Computed values

formula & space group & functional & remark & formation enthalpy [eV per atom] \\
\hline
HfO$_3$Pb & Ima2 & SCAN & doubtful: it includes the strain energy of another functional's geometry & -2.79 \\